MACE-MPA-0 (machine-learned potential) predicts that LuCu7O12 [Im-3] has a K_0 of 180 GPa. r2SCAN predicts that MoWCo4Ni2 [Cmmm] (-2.4% biaxial strain in the (010) plane) has a DOS near E_F (about ±0.2 eV) of 1.061 states/eV per atom, an energy difference ΔE with respect to the unstrained lattice of 16.89 meV atom⁻¹ and an average in-plane stress (σ_xx + σ_yy)/2 (tensile > 0) of -10.38 GPa.